Simulation summary

Pca2₁ Hf$_{0.5}$Zr$_{0.5}$O$_{2}$ with 12.5% La on cation sites and 6.25% F on anion sites, stress-free, one quasi-random Hf14Zr14La4O60F4 cell, single domain, axis 1 the long one and 3 along the polarization as counted from fluorite by r2SCAN (remark: not checked against measurements) -> elastic constant C11 289 GPa, elastic constant C22 349 GPa, elastic constant C33 359 GPa, elastic constant C23 132 GPa, elastic constant C13 100 GPa, elastic constant C12 118 GPa
wurtzite ZnS with Mg on 4.17% of the cation sites, stress-free, one quasi-random Zn46Mg2S48 cell, single domain by PBEsol (remark: not checked against measurements) -> elastic constant C11 123 GPa, elastic constant C12 59 GPa, elastic constant C13 46 GPa, elastic constant C33 146 GPa, elastic constant C44 28 GPa
polar orthorhombic (Pca21) Hf0.5Zr0.5O2 with Li on 6.25% of the cation sites and compensating vacancies on 4.69% of the O sites, stress-free, one quasi-random Hf15Zr15Li2O61 cell, single domain, axis 1 the long one and 3 along the polarization as counted from fluorite by r2SCAN (remark: not checked against measurements; the polar phase is strongly distorted) -> elastic constant C11 281 GPa, elastic constant C22 372 GPa, elastic constant C33 385 GPa, elastic constant C23 126 GPa, elastic constant C13 90 GPa, elastic constant C12 121 GPa
polar orthorhombic (Pca21) Hf$_{0.5}$Zr$_{0.5}$O$_{2}$ with N on 3.12% of the anion sites and F on 3.12% of the anion sites, stress-free, one quasi-random Hf16Zr16O60N2F2 cell, single domain, axis 1 the long one and 3 along the polarization as counted from fluorite by PBEsol (remark: not checked against measurements) -> elastic constant C11 380 GPa, elastic constant C22 387 GPa, elastic constant C33 388 GPa, elastic constant C23 133 GPa, elastic constant C13 117 GPa, elastic constant C12 149 GPa
polar orthorhombic (Pca21) HfO2 with Y on 6.25% of the cation sites, Ce on 3.12% of the cation sites and compensating vacancies on 1.56% of the O sites, stress-free, one quasi-random Hf29Y2CeO63 cell, single domain, axis 1 the long one and 3 along the polarization as counted from fluorite by HSE06 (remark: not checked against measurements) -> elastic constant C11 354 GPa, elastic constant C22 399 GPa, elastic constant C33 398 GPa, elastic constant C23 129 GPa, elastic constant C13 107 GPa, elastic constant C12 137 GPa
polar Pca2₁ phase of Hf$_{0.75}$Zr$_{0.25}$O$_{2}$ with 12.5 cat.% Ga and compensating vacancies on 3.12% of O sites, stress-free, one quasi-random Hf21Zr7Ga4O62 cell, single domain, axis 1 the long one and 3 along the polarization as counted from fluorite by HSE06 (remark: not checked against measurements; the polar phase is strongly distorted) -> elastic constant C11 288 GPa, elastic constant C22 371 GPa, elastic constant C33 371 GPa, elastic constant C23 124 GPa, elastic constant C13 78 GPa, elastic constant C12 110 GPa